Computed values

* PbFeNpO6 [P-31c]: r2SCAN+U Np–O nearest-neighbor distance 2.02 Å, Fe–O nearest-neighbor distance 2.03 Å, Pb–O nearest-neighbor distance 2.54 Å
* Ti2MoPd [P4/mmm]: DFT (r2SCAN) Ti–Mo nearest-neighbor distance 2.69 Å, Ti–Pd nearest-neighbor distance 2.77 Å